First-principles data

DFT (PBEsol) predicts that the (001) vanadium tetraphosphide surface (#12) (19.5 Å thick film) has an E_vac − EF of 5.20 eV.